Computed values

PBEsol gives Ba2H3NO6 [P-62m] ([0001] axis strained uniaxially by +1%) an ε_s of 10.0.
PBEsol predicts that CuAu-ordered Ga2PAs [P-4m2] ([001] axis strained uniaxially by +0.5%) (remark: doubtful) has an ε_s of 14.3.
PBE+D3(BJ) predicts that W2S3Se [P3m1] ((0001) biaxial strain, ε = +1%) (remark: doubtful) has an ε_s of 12.3.
PBE gives Ge5SiN8 [Pm] an ε_s of 9.9.